First-principles data

According to RPBE//rev-vdW-DF2, the surface reaction HI* + F* → HF* + I* on the Ru(0001) surface (remark: a lower minimum lies just before the saddle; the top lies below the separated reactants or products) has an ETS − EIS, with the reactants adsorbed separately as the initial state of -0.08 eV. According to optB88-vdW//rev-vdW-DF2, the reaction MoCp(CO)2(NO)* + O* → MoCp(CO)(NO)* + CO2* on Mo(321) (remark: the same calculation in rev-vdW-DF2 missed its lab check; only an estimate, as no saddle converged; further bonds break past the saddle) has an ETS − EIS, with the reactants adsorbed separately as the initial state of 2.49 eV.